Simulation summary

Compound & Space group & System & Functional & Remark & E$_{f}$ [eV] \\
\hline
Zn5S2Te3 & Cm & neutral H interstitial, 30-atom cell, from the pure elements & GGA-PBE & doubtful: it includes the strain energy of another functional's geometry & 1.62 \\